DFT results

Compound & Case & Method & Remark & Initial-state contribution to the mean oxygen 1s binding-energy shift from the same atoms in the absence of the defect [eV] \\
\hline
amorphous In-Ga-Zn oxide (In:Ga:Zn = 10:1:1) & 13 O atoms (those within 4 Å of the defect) at an O vacancy (charge +2; the missing O was bonded to 2 In and 1 Ga; nearest metals Ga at 1.3 Å, In at 2.4 Å, In at 2.5 Å, Zn at 2.9 Å and In at 3.3 Å) & r²SCAN & not checked against measurements; a learned potential made the glass; includes a lasting rearrangement of the glass; without the cell's charged background, about 0.2 eV higher per unit of positive charge & -0.07 \\
In-Ga-Zn oxide (amorphous, 5:1:3 metal atomic ratio) & 13 O atoms (those within 4 Å of the defect) at an O vacancy holding one H (charge +1; as H on metal; the missing O was bonded to 2 In and 2 Zn; nearest metals In at 1.9 Å, Zn at 2.0 Å, Zn at 2.4 Å, In at 2.6 Å and Ga at 3.5 Å) & r²SCAN & not checked against measurements; a learned potential made the glass; without the cell's charged background, about 0.2 eV higher per unit of positive charge & 0.07 \\
indium gallium oxide (amorphous, 1 In per 2 Ga) & 12 O atoms (those within 4 Å of the defect) at an O vacancy (charge +2; the missing O was bonded to 1 In and 2 Ga; nearest metals In at 2.1 Å, Ga at 2.2 Å, Ga at 2.4 Å, Ga at 3.0 Å and Ga at 3.7 Å) & r²SCAN & not checked against measurements; a learned potential made the glass; includes a lasting rearrangement of the glass; without the cell's charged background, about 0.2 eV higher per unit of positive charge & 0.29 \\
In-Ga-Zn oxide (amorphous, 1:1:2 metal atomic ratio) & 16 O atoms (those within 4 Å of the defect) at an O vacancy with one H 2.2 Å away (charge -1; as H on metal; the missing O was bonded to 2 Ga and 1 Zn; the metals nearest to the vacant site are Ga at 1.6 Å, Zn at 1.7 Å, Ga at 2.7 Å, Zn at 3.1 Å and Zn at 3.2 Å) & r²SCAN & not checked against measurements; a learned potential made the glass; metals trap two of the electrons, and in HSE06 such forms are almost never as stable as charge +1; includes a lasting rearrangement of the glass; without the cell's charged background, about 0.2 eV higher per unit of positive charge & -0.13 \\